Computed values

Formula, Space group, System, Functional, Result
Ba7 O24 Sr1 Ti8, #107, -, r2SCAN+rVV10, mass per unit volume 5.95 g cm⁻³; energy above the convex hull of competing phases 3 meV atom⁻¹; cohesive energy Ec 6.62 eV per atom
Ca2 Nb1 O4, #55, (011) slab, r2SCAN+rVV10, γ_surf 1.14 J m-2
Al1 In2 P3, #119, -, HSE06, calculated Eg^dir 2.10 eV; calculated electronic band gap Eg with SOC included 2.06 eV
Br2 F1 La1, #194, -, r2SCAN, formation enthalpy -3.06 eV per atom